Calculated properties

Task: estimate the r²SCAN result for double perovskite NbScCa2O6.
Answer: density 4.28 g/cm³, energy above competing phases -25 meV/atom and cohesive energy 6.59 eV/atom

Task: estimate the r2SCAN+rVV10 result for Hf2SeS5 in No. 6.
Answer: calculated least direct gap 1.33 eV

Q: What does r2SCAN+rVV10 give for GaInSeS in No. 164?
A: The volume is 26 Å³/atom.

Task: estimate the r2SCAN+rVV10 result for ilmenite-type CuVO3 in R-3.
Answer: formation energy -2.0 eV/atom

Task: estimate the r2SCAN+rVV10 result for Sn3Hg3La2 in No. 47.
Answer: formation energy -0.6 eV/atom

Task: estimate the HSE06 result for Sr3GeN3 in No. 148.
Answer: calculated band gap 0.8 eV

Task: estimate the r²SCAN result for Sn4ZnTc in No. 140.
Answer: magnetic moment 0.0 μB/atom

Task: estimate the GGA-PBEsol result for the (11-20) surface of Sc3IrAl3Si2 in P-62m.
Answer: surface energy 1.7 J/m2

Q: What does r2SCAN+rVV10, with independent particles give for GeSiTe3 in P-31m?
A: The film's extinction coefficient k at 248 nm is 2.81 and the film's refractive index n at 248 nm is 2.00.

Q: What does r²SCAN give for Dy4S3 in No. 166?
A: The resistivity at 300 K is 52 μΩ cm.

Q: What does r²SCAN give for Nb2CaO6 in No. 14?
A: The calculated least direct gap is 3.73 eV.

Q: What does r²SCAN give for a Co3Fe(1 1 0) slab in No. 225?
A: The surface energy is 2.5 J/m2.